DFT results

monoclinic Ir2Pr5O12 (space group C2/m, no. 12) / r²SCAN / mass density 7.44 g/cm^3 / energy above the lowest-energy combination of other phases -29 meV per atom
monoclinic Al3Au7Ca2 (space group P2/m, no. 10) / r²SCAN / V/N 19.5 A^3/atom
L10 platinum manganese / revTPSS / E_f -0.51 eV per atom
trigonal Nd2Pr3N4 (space group P-3m1, no. 164) / r²SCAN, for the best-conducting or the mean polarisation (remark: above a zero of ε1 at 1.41 eV that is too damped to count) / lowest plasmon energy ħω_p (highest-conductivity or averaged polarization) 12.26 eV
monoclinic dicalcium diborate (space group P21/c, no. 14) / r²SCAN / magnetic moment per atom 0.00 μB/atom
orthorhombic SnZr3C (space group Cmcm, no. 63), (0 2 3)-oriented surface / r²SCAN / surface energy per unit area 1.84 J/m2
orthorhombic InNiSc (space group Pmma, no. 51) / isotropic Eliashberg theory in r²SCAN / isotropic Eliashberg Tc (r2SCAN) 1.4 K
WC-type hafnium(III) nitride / r²SCAN / bulk modulus B0 252 GPa; vs experiment: HfN (rock salt, Fm-3m): bulk modulus = 306 GPa (from single-crystal elastic constants)